Task: estimate the PBE result for SiSn (space group Imm2).
Answer: formation energy from the elements 0.2 eV/atom

Task: estimate the PBE result for Be12Mn (space group I4/mmm).
Answer: magnetization M 0.1 μB per atom